We ran MACE-MPA-0 (machine-learned potential) on HfTiCu₃ (space group P4/nmm) and found that its lowest zone-center optical phonon frequency (negative if imaginary) is 52.48 1/cm. When PtPd₈Zn₂ (space group C2/m) is calculated with SevenNet-0 (machine-learned potential), the lowest zone-center optical phonon frequency (negative if imaginary) is 51.23 1/cm. We ran GGA-PBEsol on Au₅Ga₂Ge₂ (space group C2/m) and found that its lowest zone-center optical phonon frequency (negative if imaginary) is 39.90 1/cm. When TaW₂Mo₂ (space group R-3m) is calculated with EAM (force field), the lowest zone-center optical phonon frequency (negative if imaginary) is 134.0 1/cm. When Zr₂Zn₃ (space group Fdd2) is calculated with GGA-PBEsol, the lowest zone-center optical phonon frequency (negative if imaginary) is 68.78 1/cm. When HfZrCoSi2 (space group C2/m) is calculated with GGA-PBEsol, the lowest zone-center optical phonon frequency (negative if imaginary) is 99.66 1/cm. When NbWPd₂Si₂ (space group P2₁/m) is calculated with SevenNet-0 (machine-learned potential), the lowest zone-center optical phonon frequency (negative if imaginary) is 56.24 1/cm. When BaCa₂Au₂ (space group Cmc2₁) is calculated with PET-MAD-S 1.6 (machine-learned potential), the lowest zone-center optical phonon frequency (negative if imaginary) is 34.74 1/cm. When CaAg₂Ga (space group Pnma) is calculated with MACE-MPA-0 (machine-learned potential), the lowest zone-center optical phonon frequency (negative if imaginary) is 21.94 1/cm. When Y₂TeS (space group R3m) is calculated with MACE-MPA-0 (machine-learned potential), the lowest zone-center optical phonon frequency (negative if imaginary) is 111.8 1/cm. When V₄Ru₄Ni₅ (space group I4/m) is calculated with GGA-PBEsol, the lowest zone-center optical phonon frequency (negative if imaginary) is 84.63 1/cm. When CaIn3Bi2 (space group C2/c) is calculated with GGA-PBEsol, the lowest zone-center optical phonon frequency (negative if imaginary) is 18.07 1/cm. When Co₄Al₅Si (space group C2/m) is calculated with PET-OMat-S (machine-learned potential), the lowest zone-center optical phonon frequency (negative if imaginary) is 114.9 1/cm. When YRuSn3 (space group I4mm) is calculated with GGA-PBEsol, the lowest zone-center optical phonon frequency (negative if imaginary) is 61.93 1/cm. When BaCaZn2Sn2 (space group P-3m1) is calculated with PET-MAD-S 1.6 (machine-learned potential) (remark: doubtful: it relaxed to a cell whose proportions differ from the given one's by over 8%), the lowest zone-center optical phonon frequency (negative if imaginary) is 60.52 1/cm. When Ba₂AuP (space group R-3m) is calculated with MACE-MPA-0 (machine-learned potential), the lowest zone-center optical phonon frequency (negative if imaginary) is 47.37 1/cm. We ran GGA-PBEsol on CaPd₄Ga₂Al (space group R-3m) and found that its lowest zone-center optical phonon frequency (negative if imaginary) is 64.01 1/cm. We ran SevenNet-0 (machine-learned potential) on Ca₂Zn₃ (space group P4/mbm) (remark: doubtful: it relaxed to a cell whose proportions differ from the given one's by over 8%) and found that its lowest zone-center optical phonon frequency (negative if imaginary) is 38.42 1/cm. When CoPd₂ (space group I4/mmm) is calculated with MACE-MPA-0 (machine-learned potential), the lowest zone-center optical phonon frequency (negative if imaginary) is 113.1 1/cm. We ran MACE-MPA-0 (machine-learned potential) on Fe4Co3 (space group I4/mmm) and found that its lowest zone-center optical phonon frequency (negative if imaginary) is 126.3 1/cm. We ran GGA-PBEsol on Zr2WGe2 (space group P4/mbm) and found that its lowest zone-center optical phonon frequency (negative if imaginary) is 81.95 1/cm. When CaBi₂S₄ (space group R-3m) is calculated with rVV10, the lowest zone-center optical phonon frequency (negative if imaginary) is 30.89 1/cm. When Ta₆W₅Mo (space group Immm) is calculated with GGA-PBEsol, the lowest zone-center optical phonon frequency (negative if imaginary) is 117.7 1/cm. When AgInSn (space group F-43m) is calculated with PET-MAD-S 1.6 (machine-learned potential), the lowest zone-center optical phonon frequency (negative if imaginary) is 98.89 1/cm.